First-principles data

- reaction Ti(CH3CH(CH3)O)4* + H* → Ti(CH3CH(CH3)O)3* + CH3CH(CH3)OH* on Si/Ti-terminated Ti5Si3(0001): optB88-vdW//rev-vdW-DF2 (remark: this method puts whole depositions too far uphill; the program warned about an electronic state) reaction energy (each species adsorbed separately) 1.44 eV
- reaction CH3OH* → CH3* + OH* on Rh(211) precovered with 1.7 (MeCp) per nm², surface cell area 1.78 nm²: r2SCAN+rVV10//rev-vdW-DF2 (remark: not checked against measurements; the layer has a lower arrangement that the search missed; the slab's lower magnetic state isn't used) reaction energy (each species adsorbed separately) -1.14 eV